HfTiVN3 (P3m1) (+0.8% biaxial strain in the (10-10) plane) was studied in GGA-PBEsol, where its electronic density of states near the Fermi level (within about 0.2 eV) equals 0.484 states/eV per atom, its strain energy per atom equals 2.107 meV/atom and its average in-plane stress (tensile positive) equals 4.460 GPa.